{"compound": "chalcopyrite CuBS2", "method": "DFT-r2SCAN", "remark": "without LO-TO splitting", "highest-frequency Γ mode without LO–TO splitting [1/cm]": 654}